Simulation summary

When CoRu2Ni (P3m1) is calculated with DFT (PBEsol), the enthalpy of formation is 0.12 eV/atom.
We ran LAK on CrTiWN3 (P-3m1) (remark: doubtful: it includes the strain energy of another functional's geometry) and found that its enthalpy of formation is -0.70 eV/atom.
When Co2PdSi6 (Immm) is calculated with MACE-MPA-0 (machine-learned potential), the enthalpy of formation is -0.39 eV/atom.
We ran RPBE on CuCrAsI (R3m) (remark: doubtful: it includes the strain energy of another functional's geometry) and found that its enthalpy of formation is 0.06 eV/atom.
When CdCo4O5 (I-4m2) is calculated with DFT (PBEsol), the enthalpy of formation is -0.72 eV/atom.
We ran PET-OMat-S (machine-learned potential) on Sn4C3Ge (R3m) (remark: doubtful: it includes the strain energy of another functional's geometry) and found that its enthalpy of formation is 0.74 eV/atom.
We ran SevenNet-l3i5 (machine-learned potential) on PdFe (Pm-3m) (remark: not the ground state) and found that its enthalpy of formation is 0.00 eV/atom.
We ran PBE+D3 on MgZn4CdS6 (C2) (remark: doubtful: it includes the strain energy of another functional's geometry) and found that its enthalpy of formation is -0.95 eV/atom.
When ZrNb3Si2Ge2 (Pmm2) is calculated with DFT (PBEsol), the enthalpy of formation is -0.41 eV/atom.
When In3P2As (I-4m2) is calculated with DFT (PBEsol) (remark: doubtful: it includes the strain energy of another functional's geometry), the enthalpy of formation is -0.20 eV/atom.
We ran PW91 on Ni3CdGe4Se8 (Pm) (remark: doubtful: it includes the strain energy of another functional's geometry) and found that its enthalpy of formation is -0.08 eV/atom.
When Co4B6O13 (I-43m) is calculated with PBE+U, the enthalpy of formation is -2.36 eV/atom.
When InGaP2 (P3m1) is calculated with PET-OMAD-S (machine-learned potential), the enthalpy of formation is -0.27 eV/atom.
When Mg3Zn5Se8 (Pm) is calculated with DFT (PBEsol), the enthalpy of formation is -0.86 eV/atom.
We ran WC on V2PAsS6 (Cm) (remark: doubtful: it includes the strain energy of another functional's geometry) and found that its enthalpy of formation is -0.66 eV/atom.
We ran DFT (PBEsol) on SnO2 (P6222) and found that its enthalpy of formation is -1.29 eV/atom. Measurements on SnO2 (rutile, P42/mnm) find a formation enthalpy of -138.8 kcal/mol, or -2.006 eV/atom.